First-principles data

Calculations on a zirconium-on-aluminum substitution (ZrAl) in orthorhombic InAlN2 [Pmc21] with derived from HSE06, and from a hydrogen-like model (on r2SCAN+rVV10's band mass), and from the study of a defect (r2SCAN+rVV10, against HSE06's band edges) yield a formation energy of the ionised zirconium dopant for a Fermi level at the conduction band edge of 1.32 eV.